Simulation summary

Within HISS+SOC, Bi2Te3-type In2Te3 [R-3m] (at a pressure of 1 GPa) is found to have a DOS within ~0.2 eV of EF of 0.178 states/eV per atom. Within HSEsol, tetragonal AgZrNO [P4/mmm] (at a pressure of 10 GPa) is found to have a DOS within ~0.2 eV of EF of 0.171 states/eV per atom and a mean Fermi velocity ⟨vF⟩ of 7.975 10⁵ m/s. cubic BaBiO3 [Pm-3m] (at a pressure of 16 GPa) was studied in PBEsol, where its DOS within ~0.2 eV of EF equals 0.143 states/eV per atom. Within PBEsol, trigonal Ti2TaSe2Te4 [P3m1] is found to have a DOS within ~0.2 eV of EF of 0.786 states/eV per atom. Within r2SCAN, monoclinic ScAg5 [C2/m] (+1% isotropic strain within the (010) plane) is found to have a DOS within ~0.2 eV of EF of 0.454 states/eV per atom, an energy difference ΔE with respect to the unstrained lattice of 0.403 meV per atom and a direction-averaged in-plane stress σip (positive for tension) of 0.352 GPa. tetragonal NbFe6Ir [P4/mmm] was studied in r²SCAN+SOC, where its DOS within ~0.2 eV of EF equals 0.465 states/eV per atom, its maximum site-projected spin moment equals 2.810 Bohr magnetons and its magnitude of the largest atomic orbital magnetic moment equals 0.066 Bohr magnetons. Within LAK, orthorhombic Ti2MoN3 [Immm] (at a pressure of 3 GPa) is found to have a DOS within ~0.2 eV of EF of 0.402 states/eV per atom. Within LDA, cubic PuRu [Pm-3m] (+2.4% [110] uniaxial strain, lateral dimensions fixed) (remark: doubtful) is found to have a DOS within ~0.2 eV of EF of 2.625 states/eV per atom, a mean Fermi velocity ⟨vF⟩ of 1.581 10⁵ m/s, a spin polarisation in the vicinity of the Fermi level of 80.09 % and a maximum site-projected spin moment of 4.445 Bohr magnetons.